HSE06+D3 run on Sb₂Te₃ [R3̄m, no. 166] finished: calculated least direct gap = 0.20 eV, density = 6.84 g/cm³, energy above competing phases = -34 meV/atom [measured: density 6.505 g/cm³ (trigonal)]
DFT-r2SCAN run on Al₃O₃(PO₄) [R3m, no. 160] finished: volume = 10.1 Å³ per atom
AMSET without the carriers' screening of phonons (r²SCAN's bands fitted to HSE06's, with spin-orbit coupling) run on AgCu₃O₂ [Cmce, no. 64], temperature: 600, bands: hse06, carriers: holes, doping: 19 finished: mobility of holes at 600 K by AMSET = 10 cm²/(V s), mobility of holes at 600 K by AMSET along the second-best axis = 6 cm²/(V s), share of polar phonons in the pure crystal's scattering of holes at 600 K = 87 %, rate at which polar phonons scatter holes in the pure crystal at 600 K = 133.3 per ps, mobility with 10¹⁹ holes per cm³ at 600 K by AMSET = 7 cm²/(V s), conductivity with 10¹⁹ holes per cm³ at 600 K by AMSET = 12 S/cm
DFT-PBEsol run on Ac₂O₃ [C2/m, no. 12] finished: formation energy = -3.34 eV per atom
r²SCAN+rVV10 run on RbAu [Fm3̄m, no. 225] finished: calculated band gap = 2.35 eV
DFT-r2SCAN run on SrLaGaSnO₆ [P2₁, no. 4] finished: formation energy = -2.71 eV per atom
DFT-r2SCAN run on Ca2SnO4 [P-62m] finished: shear modulus = 72 GPa, Young's modulus = 182 GPa
DFT-r2SCAN run on Li₅Ti₄Nb₅SiO₂₅ [P1, no. 1] finished: net magnetic moment = 0.00 μB per atom
DFT-r2SCAN run on Fe7Sn [Im-3m] finished: net magnetic moment = 2.28 μB per atom
DFT-r2SCAN run on NdZn₅ [P6/mmm, no. 191] finished: bulk modulus = 87 GPa
r²SCAN+rVV10 run on P4S6 [F-43m] finished: net magnetic moment = 0.00 μB per atom
Boltzmann equation in PBEsol run on zinc-blende GaN [F-43m], temperature: 300, grain: 20 finished: mean lattice thermal conductivity at 300 K by the Boltzmann equation in PBEsol = 215.42 W/(m K), lattice thermal conductivity in its worst direction at 300 K by the Boltzmann equation in PBEsol = 215.42 W/(m K), ratio of the best direction's lattice thermal conductivity to the worst's at 300 K by the Boltzmann equation in PBEsol = 1.00, mean width of the phonons, as a share of their frequency, at 300 K by the Boltzmann equation in PBEsol = 0.16 %, share of the lattice thermal conductivity that is tunnelling between modes at 300 K by the Boltzmann equation in PBEsol = 0.56 %, mean lattice thermal conductivity in grains of 20 nm at 300 K by the Boltzmann equation in PBEsol = 21.76 W/(m K) [measured: GaN (wurtzite, P63mc): thermal conductivity 2 W/(cm K)]
phonons at Γ and the response to a field (r²SCAN) run on Bi6TeO12 [P-1] finished: static permittivity, as AMSET was given it = 25.3, polar phonon's effective energy = 43 meV
DFT-r2SCAN run on Li3MgGeP3 [C2221], no spin finished: density = 2.38 g/cm³, cohesive energy = 3.17 eV/atom
r²SCAN+U run on Cs₂Ni₂(SeO₄)₃ [P2₁3, no. 198] finished: bulk modulus = 60 GPa
r²SCAN+rVV10 run on Ba3La2Ge2Te4 [R3m] finished: bulk modulus = 43 GPa
HSE06's gap, shifted by Allen-Heine-Cardona theory (r²SCAN) and a learned potential's expansion (of a structure that only it relaxed) run on HfSnO₄ [Cmmm, no. 65] finished: band gap at 300 K, with r2SCAN's phonons = 3.63 eV
r²SCAN+rVV10 run on ScSb [F4̄3m, no. 216] finished: net magnetic moment = 0.00 μB per atom
Boltzmann equation in r²SCAN+rVV10 run on Mo₂SiSe₂S₄ [P3̄m1, no. 164], temperature: 500 finished: mean lattice thermal conductivity at 500 K by the Boltzmann equation in r2SCAN = 21.76 W/(m K), lattice thermal conductivity in its worst direction at 500 K by the Boltzmann equation in r2SCAN = 0.73 W/(m K), ratio of the best direction's lattice thermal conductivity to the worst's at 500 K by the Boltzmann equation in r2SCAN = 44.36, mean width of the phonons, as a share of their frequency, at 500 K by the Boltzmann equation in r2SCAN = 0.84 %, share of the lattice thermal conductivity that is tunnelling between modes at 500 K by the Boltzmann equation in r2SCAN = 0.62 %
DFT-r2SCAN run on Hg₂Be₉Te₉ [P3m1, no. 156] finished: formation energy = -0.38 eV per atom
r²SCAN+DMFT at 600 K run on VO2 [I4/m], double counting: following, bands: r2scan, kelvin: 600 finished: resistivity's change with a tenth of the assumed scattering rate = 21 %, paramagnet's electronic thermal conductivity at 600 K by DMFT = 1.9 W/(m K)
DFT-r2SCAN run on MgZr₆In [Fm3̄m, no. 225] finished: net magnetic moment = 0.00 μB per atom
Boltzmann equation in PET-MAD, on a structure that the potential relaxed and DFT didn't run on delafossite YCuO₂ [R3̄m, no. 166], temperature: 300 finished: share of the lattice thermal conductivity that is tunnelling between modes at 300 K by the Boltzmann equation in a learned potential = 0.53 %, share of the heat-carrying phonons' scattering that is by four-phonon collisions at 300 K by the Boltzmann equation in a learned potential = 16.5 %, free path beyond which half of the heat is carried at 300 K by the Boltzmann equation in a learned potential = 140.6 nm, lattice thermal conductivity along a at 300 K by the Boltzmann equation in a learned potential = 19.42 W/(m K), lattice thermal conductivity along b at 300 K by the Boltzmann equation in a learned potential = 19.42 W/(m K), lattice thermal conductivity along c at 300 K by the Boltzmann equation in a learned potential = 24.97 W/(m K)
DFT-r2SCAN run on Cu₁₁Zn₄GeSe₁₆ [R3m, no. 160], wavelength: 555, thickness: 200 finished: least plasma energy over polarisations = 1.39 eV, ratio of the second-greatest to the greatest of the three principal plasma energies = 1, width of the clear window above the lowest plasmon = 0.00 eV, reflectance at 555 nm = 7 %, plasmonic quality −ε1/ε2 at 555 nm = 0.00, lightness L* = 40
r²SCAN+rVV10 run on MoO₂Cl₂ [Fmm2, no. 42] finished: net magnetic moment = 0.00 μB per atom
DFT-r2SCAN run on cubic Laves phase YCo₂ finished: formation energy = -0.08 eV per atom
DFT-r2SCAN run on Co₅Ga₈ [P4/mmm, no. 123] finished: formation energy = -0.20 eV per atom
DFT-r2SCAN run on Ta₂NiRu₃Zn₂ [Pn3̄m, no. 224] finished: calculated band gap = 0.00 eV
r²SCAN+rVV10 run on β-SbO2 [C2/c] finished: net magnetic moment = 0.00 μB per atom
r²SCAN+rVV10 run on Ag2NOF7 [P1], (-113) surface (remark: may be polar) finished: surface energy = 0.29 J/m²
r²SCANh run on PbTi₃O₇ [P2₁/m, no. 11] finished: calculated band gap = 3.17 eV
G₀W₀@r²SCAN run on SiC [P6₃, no. 173], start: r²SCAN, carriers: holes finished: hole mass by G0W0, in the lightest direction = 0.44 mₑ, hole mass by G0W0, in the heaviest direction = 3.58 mₑ, assured density-of-states mass of the holes by G0W0 = 1.47 mₑ, complexity factor of the holes by G0W0 = 1.6, assured complexity factor of the holes by G0W0 = 1.6